Simulation summary

rSCAN run on K2Au2TiSe4 (space group C222) finished: optical absorption threshold at 10 per micron = 1.972 eV, reflectivity at 589 nm = 31.59 %, index of refraction at 589 nm = 3.382, k (589 nm) = 0.757, index of refraction at 193 nm = 2.052, k (193 nm) = 1.289
evGW0@r2SCAN run on ordered AgCNTe0.75S0.25 (space group Pm) finished: optical absorption threshold at 10 per micron = 3.863 eV, reflectivity at 589 nm = 13.33 %, index of refraction at 589 nm = 2.150, index of refraction at 193 nm = 2.054, k (193 nm) = 1.532
M11 run on rhombohedral silver bismuth selenide finished: optical absorption threshold at 10 per micron = 5.749 eV, reflectivity at 589 nm = 25.39 %, index of refraction at 589 nm = 3.031, k (589 nm) = 0.000, index of refraction at 193 nm = 6.617, k (193 nm) = 2.367
DFT (r2SCAN) run on Cd2Bi2O7 (space group C2/m) finished: optical absorption threshold at 10 per micron = 1.658 eV, reflectivity at 589 nm = 24.02 %, index of refraction at 589 nm = 2.557, k (589 nm) = 0.900, index of refraction at 193 nm = 1.866, k (193 nm) = 0.806
mTASK run on carbon dioxide (CO2) (space group R-3m) finished: optical absorption threshold at 10 per micron = 10.32 eV, reflectivity at 589 nm = 2.735 %, index of refraction at 589 nm = 1.396, k (589 nm) = 0.000, index of refraction at 193 nm = 1.494, k (193 nm) = 0.000; vs experimental value: CO2 (solid, Pa-3): refractive index 1.41 (at 589 nm)
PBE0-1/3 run on ordered Sn0.25Ge0.5Si0.25S2 (space group P-4), in the SnGe2SiSe8 lattice finished: optical absorption threshold at 10 per micron = 4.868 eV, reflectivity at 589 nm = 14.45 %, index of refraction at 589 nm = 2.227, k (589 nm) = 0.000, index of refraction at 193 nm = 2.979, k (193 nm) = 0.841
hybrid DFT (HSE06) run on Mg4PbSiO8 (space group P3m1) finished: optical absorption threshold at 10 per micron = 4.325 eV, reflectivity at 589 nm = 7.900 %, index of refraction at 589 nm = 1.782, k (589 nm) = 0.000, index of refraction at 193 nm = 1.627, k (193 nm) = 0.167
DFT (r2SCAN) run on BaSiO3 (space group P212121), +2.4% biaxial strain in the (001) plane finished: optical absorption threshold at 10 per micron = 6.398 eV, reflectivity at 589 nm = 6.906 %, index of refraction at 589 nm = 1.713, k (589 nm) = 0.000, index of refraction at 193 nm = 2.155, k (193 nm) = 0.158; vs experimental value: unstrained BaSiO3 (P212121): refractive index 1.67